DFT results

| Crystal | Space group | System | Functional | Electronic density of states near the Fermi level (within about 0.2 eV) [states/eV per atom] |
|---|---|---|---|---|
| Pd1 Pt5 (110) | P4/mmm, no. 123 | 7.8 Å film | GAM | 1.821 |
| Mg3Y3Zn2Al | - | (10-10) film, about 13 Å thick (on the ordered crystal's own axes), with La for the outermost Y | hybrid DFT (HSE06) | 0.439 |